First-principles data

- Ruddlesden–Popper Sr3Ti2O7 (space group I4/mmm), Si substituting for Ti, 1 in 8: DFT-PBEsol energy of substitution 1.5 eV
- Ta₇Mo (space group P2/m, monoclinic), W incorporated on the Ta sublattice (site 2 of 4), 1 in 28: DFT-r2SCAN energy of substitution -0.1 eV
- In₂GaP₂Sb (space group Cm, monoclinic), Sn incorporated on the In sublattice (next to 3 P and 1 Sb), 1 in 12: PET-MAD-S 1.6 (machine-learned potential) energy of substitution 0.8 eV
- Rb₂Ag₂ZrSe₂Te₂ (space group C2, monoclinic), Ba incorporated on the Rb sublattice, 1 in 8: DFT-PBEsol (remark: doubtful: it includes the strain energy of another functional's geometry) energy of substitution -0.1 eV